Within r²SCAN, In5Mg6Sb (space group P2/m, monoclinic) is found to have a compression modulus of 47 GPa.
Within r²SCAN, Au2Sc5 (space group Ibam, orthorhombic) is found to have a magnetic moment per atom of 0.15 μB per atom.
CuRhScSi2 (space group I-4m2, tetragonal) was studied in r²SCAN, where its V_zz at the Cu nucleus equals 2.35 ×10²¹ V/m², its EFG asymmetry (Cu) equals 0.00, its absolute value of the nuclear quadrupole coupling constant of copper equals 12.5 MHz, its Cu NQR frequency ν_NQR (highest line) equals 6.25 MHz, its V_zz at the Si nucleus equals -0.90 ×10²¹ V/m² and its EFG asymmetry (Si) equals 0.86.
Within r²SCAN, Sc4Ni3Ga (space group R-3m) is found to have a V_zz at the Ga nucleus of -1.42 ×10²¹ V/m², an EFG asymmetry (Ga) of 0.00, an absolute value of the nuclear quadrupole coupling constant of gallium of 5.88 MHz and a Ga NQR frequency ν_NQR (highest line) of 2.94 MHz.
Within r²SCAN, Fr4Mg3H10 (space group Cmce) is found to have a heat of formation of -0.30 eV per atom.
NbRuIrZn (space group F-43m) was studied in r²SCAN, where its reflectivity at 450 nm equals 59 %, its reflectivity at 550 nm equals 55 %, its reflectivity at 633 nm equals 55 % and its reflectivity at 650 nm equals 55 %.
CaNb2F11 (space group Ibam) was studied in r²SCAN, where its mean net atomic charge of Ca from Bader analysis equals 1.74 e, its mean net atomic charge of Nb from Bader analysis equals 2.99 e and its mean net atomic charge of F from Bader analysis equals -0.70 e.
Within r2SCAN+U shifted to the HSE06 gap, NbCrO4 (space group I4_1md, tetragonal) is found to have a static index of refraction (electronic only) of 2.31, a high-frequency relative permittivity of 5.35, a refractive index at 589 nm of 2.40, a long-wavelength refractive-index anisotropy of 0.104, a birefringence at a wavelength of 589 nm of 0.106 and a reciprocal dispersive power of 20.
Within r2SCAN+rVV10, Eu2Ge2Se5 (space group P2_1/c, monoclinic) is found to have a europium 5d occupation number per atom of 1.3, a europium 4f occupation number per atom of 6.9, an occupied Eu 4f band center relative to the valence band maximum of -0.10 eV, a germanium 4s occupation number per atom of 1.3, an occupied Ge 4s band center relative to the valence band maximum of -10.30 eV and a germanium 4p occupation number per atom of 2.3.
Ra2H2S (space group P-3m1, trigonal) was studied in r2SCAN+rVV10 shifted to the HSE06 gap, where its energy at which direct absorption first reaches 1 per micrometre equals 3.36 eV, its theoretical excess of the optical onset over the energy gap equals 0.06 eV, its energy at which direct absorption first reaches 10 per micrometre equals 3.94 eV, its optical absorption coefficient for vertical transitions at a wavelength of 589 nm equals 0.00 per μm and its maximum theoretical PV efficiency for a 0.5-micrometer-thick absorber (direct absorption only) equals 1.9 %.
Within r²SCAN, RhMn3Hf4 (space group P2/m, monoclinic) is found to have a C11 of 164 GPa, a C12 of 89.0 GPa, a C13 of 55.8 GPa, a C22 of 181 GPa, a C23 of 91.0 GPa and a C33 of 186 GPa.
CaNi2F6 (space group P-31m) was studied in r2SCAN+U, where its electron DOS effective mass equals 9.5 m0, its conduction-band effective DOS at 300 K equals 7.3e+20 cm⁻³, its energy offset of the next same-spin conduction band equals 0.02 eV, its energy distance to the bottom of the conduction band of opposite spin equals 0.55 eV, its effective hole mass equals 23 m0 and its DOS effective mass m*_DOS (holes) equals 27 m0.